According to DFT-r2SCAN, La2 Mn1 O2 Se2 (Cmc2$_{1}$, No. 36) has a density of 5.96 g/cm³, an energy above competing phases of 18 meV/atom and a cohesive energy of 5.82 eV/atom.

According to DFT-r2SCAN, Bi3Se4 (R-3m) has a density of 7.41 g/cm³, an energy above competing phases of 79 meV/atom, a cohesive energy of 2.75 eV/atom and a states at Fermi level of 0.37 per eV per atom.

Experimentally, Bi2GeTe4 (R-3m) has a density of 7.54 g/cm³ (hexagonal). According to vdW-DF3-opt2, Bi2GeTe4 (R-3m) has a density of 7.35 g/cm³ and an energy above competing phases of 4 meV/atom.

According to DFT-r2SCAN, K2CdGeS4 (I-42m) has a density of 3.30 g/cm³, an energy above competing phases of 10 meV/atom and a cohesive energy of 3.33 eV/atom.

In the lab, S2 Si1 (Ibam) shows a density of 2 g/cm³. At the rev-vdW-DF2 level, S2 Si1 (P2$_{1}$/c, No. 14) shows a density of 2.24 g/cm³ and an energy above competing phases of -412 meV/atom.

Experimentally, Cu2SnTe3 (tetragonal) has a density of 6.21 g/cm³. At the r2SCAN+rVV10 level, Cu2SnTe3 (Imm2) shows a density of 6.16 g/cm³, an energy above competing phases of 18 meV/atom, a cohesive energy of 3.36 eV/atom and a states at Fermi level of 0.07 per eV per atom.

In the lab, ZnS (phase not stated) shows a cohesive energy of 602 kJ/mol, or 3.12 eV per atom (heats of formation). In the lab, ZnS (wurtzite, P63mc) shows a density of 4.0859 g/cm³ (298 K, X-ray diffraction). At the DFT-r2SCAN level, 15R-ZnS (R3m) shows a density of 4.13 g/cm³, an energy above competing phases of -597 meV/atom and a cohesive energy of 3.19 eV/atom.

At the DFT-r2SCAN level, anti-ThCr2Si2-type Er$_{2}$BiO$_{2}$ shows a density of 9.82 g/cm³, an energy above competing phases of -73 meV/atom and a states at Fermi level of 0.11 per eV per atom.

According to DFT-r2SCAN, Hf5 N5 Zr1 (C2/m, No. 12) has a density of 12.53 g/cm³, an energy above competing phases of 49 meV/atom, a cohesive energy of 7.33 eV/atom and a states at Fermi level of 0.30 per eV per atom.

According to DFT-r2SCAN, Sc4BSe3 (R-3m) has a density of 4.61 g/cm³, an energy above competing phases of 140 meV/atom, a cohesive energy of 5.19 eV/atom and a states at Fermi level of 0.55 per eV per atom.

According to vdW-DF-cx, Ag2WS4 (I-42m) has a density of 5.33 g/cm³ and an energy above competing phases of 145 meV/atom.

At the r2SCAN+U level, Ca1 Co2 F6 (P$\bar{3}$1m, No. 162) shows a density of 3.83 g/cm³ and an energy above competing phases of 26 meV/atom.